Calculated properties

[DFT-r2SCAN] Y2BiTh2O6 (space group I4/mmm, No. 139): lowest plasma energy ħω_p over all polarisations = 0.01 eV, solar absorptance of a flat surface = 61 %, daylight transmittance at a film thickness of 200 nm = 55 %
[r2SCAN+rVV10] ordered Na0.5Li0.5Bi (space group Fm-3m, No. 225): lowest plasma energy ħω_p over all polarisations = 8.74 eV, solar absorptance of a flat surface = 4 %, plasmonic figure of merit −ε′/ε″ at 800 nm = 10.53, intermediate principal plasma energy normalized to the largest = 1
[DFT-PBEsol] Ca2Al5Si (space group P4/mmm, No. 123), wavelength: 532, thickness: 10: lowest plasma energy ħω_p over all polarisations = 6.21 eV, reflectance at 532 nm = 78 %, plasmonic figure of merit −ε′/ε″ at 532 nm = 1.14, CIELAB L* = 90, red–green coordinate a* = -2, CIE b* = 2
[r2SCAN+rVV10] LiAg4SbO4 (space group P2/c, No. 13): lowest plasma energy ħω_p over all polarisations = 1.10 eV, solar absorptance of a flat surface = 63 %, plasmonic figure of merit −ε′/ε″ at 633 nm = 0.00, reflectance at 633 nm = 12 %, daylight transmittance at a film thickness of 10 nm = 79 %, difference in %R between polarizations (λ = 633 nm) = 22 points
[DFT-r2SCAN] Tl2MgCl2 (space group R-3m, No. 166): lowest plasma energy ħω_p over all polarisations = 0.20 eV, solar absorptance of a flat surface = 39 %, plasmonic figure of merit −ε′/ε″ at 633 nm = 0.90, reflectance at 633 nm = 60 %, difference in %R between polarizations (λ = 633 nm) = 54 points, intermediate principal plasma energy normalized to the largest = 1
[DFT-r2SCAN] LaRu2Si2 (space group I4/mmm, No. 139), wavelength: 633, thickness: 10: lowest plasma energy ħω_p over all polarisations = 3.40 eV, reflectance at 633 nm = 47 %, plasmonic figure of merit −ε′/ε″ at 633 nm = 0.00, CIELAB L* = 74, red–green coordinate a* = -2, CIE b* = 10
[DFT-r2SCAN] Sn2NbS2 (space group R3m, No. 160), wavelength: 633, thickness: 10: lowest plasma energy ħω_p over all polarisations = 2.81 eV, intermediate principal plasma energy normalized to the largest = 1, transparency bandwidth above the lowest plasmon energy = 0.00 eV, reflectance at 633 nm = 60 %, plasmonic figure of merit −ε′/ε″ at 633 nm = 0.38, CIELAB L* = 81
[DFT-PBEsol] Ba2RhO4 (space group I4/mmm), wavelength: 633, thickness: 200: lowest plasma energy ħω_p over all polarisations = 0.44 eV, intermediate principal plasma energy normalized to the largest = 1, transparency bandwidth above the lowest plasmon energy = 0.00 eV, reflectance at 633 nm = 22 %, plasmonic figure of merit −ε′/ε″ at 633 nm = 0.00, CIELAB L* = 48
[DFT-r2SCAN] Sr3Bi4I2 (space group I4/mmm, No. 139): lowest plasma energy ħω_p over all polarisations = 0.26 eV, solar absorptance of a flat surface = 37 %, plasmonic figure of merit −ε′/ε″ at 633 nm = 3.33, reflectance at 633 nm = 70 %, daylight transmittance at a film thickness of 10 nm = 85 %
[DFT-PBEsol] CaTl2Pb (space group I4/mmm, No. 139), wavelength: 532, thickness: 10: lowest plasma energy ħω_p over all polarisations = 5.53 eV, intermediate principal plasma energy normalized to the largest = 0.85, reflectance at 532 nm = 74 %, plasmonic figure of merit −ε′/ε″ at 532 nm = 1.13, CIELAB L* = 89, red–green coordinate a* = -1
[DFT-r2SCAN] KBaTa2O6 (space group Fm-3m, No. 225): lowest plasma energy ħω_p over all polarisations = 3.95 eV, solar absorptance of a flat surface = 48 %, plasmonic figure of merit −ε′/ε″ at 633 nm = 0.00, reflectance at 633 nm = 9 %, daylight transmittance at a film thickness of 10 nm = 98 %, difference in %R between polarizations (λ = 633 nm) = 0 points
[DFT-PBE] YSb7 (space group Pm-3m, No. 221), wavelength: 532, thickness: 10: lowest plasma energy ħω_p over all polarisations = 6.34 eV, width of the photon-energy interval showing hyperbolic behaviour = 0.00 eV
[DFT-PBE] LiSr2Mg3 (space group P63/mmc, No. 194), wavelength: 300, thickness: 10: lowest plasma energy ħω_p over all polarisations = 3.74 eV, reflectance at 300 nm = 52 %, plasmonic figure of merit −ε′/ε″ at 300 nm = 1.01, CIELAB L* = 88, red–green coordinate a* = 4, CIE b* = 10
[DFT-PBEsol] SrBiI (space group I4/mmm, No. 139), wavelength: 633, thickness: 10: lowest plasma energy ħω_p over all polarisations = 0.43 eV, reflectance at 633 nm = 64 %, plasmonic figure of merit −ε′/ε″ at 633 nm = 0.00, CIELAB L* = 64, red–green coordinate a* = 27, CIE b* = 18
[DFT-r2SCAN] Rb3Cl2 (space group R-3m, No. 166), wavelength: 532, thickness: 10: lowest plasma energy ħω_p over all polarisations = 0.03 eV, intermediate principal plasma energy normalized to the largest = 1, transparency bandwidth above the lowest plasmon energy = 5.30 eV, reflectance at 532 nm = 28 %, plasmonic figure of merit −ε′/ε″ at 532 nm = 0.00, CIELAB L* = 52
[DFT-PBEsol] SrCaAu2 (space group Fm-3m), wavelength: 633, thickness: 10: lowest plasma energy ħω_p over all polarisations = 6.11 eV, intermediate principal plasma energy normalized to the largest = 1, reflectance at 633 nm = 46 %, plasmonic figure of merit −ε′/ε″ at 633 nm = 0.53, CIELAB L* = 65, red–green coordinate a* = 16